With r2SCAN, we obtain for Y₃NiAlS₇ in P6₃, No. 173 a net moment of 0.00 μB per atom.
Calculations on Si₇C in P4̄3m, No. 215 with r2SCAN yield a net moment of 0.00 μB per atom.
Calculations on Ca₃Ni₂O₇ in Cmc2₁, No. 36 with r2SCAN yield a net moment of 0.00 μB per atom.
Calculations on Hf2CSb in P63/mmc with r2SCAN yield a net moment of 0.00 μB per atom.
With r2SCAN, we obtain for Mn₉Fe₄Ga₁₁ in Cmmm, No. 65 (remark: the magnetic order is undecided) a net moment of 0.15 μB per atom.
Calculations on Li₄Fe₃AlO₈ in P4̄m2, No. 115 with HSE06 yield a net moment of 0.00 μB per atom.
Calculations on TiGeSi in C2/c, No. 15 with r2SCAN yield a net moment of 0.00 μB per atom.
With r2SCAN, we obtain for LiV₂N₃ in P6₃/mcm, No. 193 a net moment of 0.14 μB per atom.
Calculations on Sr₂Cu₆P₅ in I4/mmm, No. 139 with PBEsol yield a net moment of 0.00 μB per atom.
Calculations on Sr2MgWO6 in Fm-3m with r2SCAN yield a net moment of 0.00 μB per atom.
Calculations on Zr₂Ni₃ in Cmcm, No. 63 with r2SCAN yield a net moment of 0.00 μB per atom.
With HSE06, we obtain for Ca3La(CN2)2F5 in Cm a net moment of 0.00 μB per atom.
Calculations on Al₉Si₂O₁₆(BO₃) in Cm, No. 8 with r2SCAN yield a net moment of 0.00 μB per atom.
With r2SCAN, we obtain for Fe2TcAl in Fm-3m a net moment of 0.00 μB per atom.
With r2SCAN+U, we obtain for FeInF₆ in R3̄, No. 148 a net moment of 0.00 μB per atom.
With r2SCAN, we obtain for V₃Cr₂ in I4/mmm, No. 139 a net moment of 0.18 μB per atom.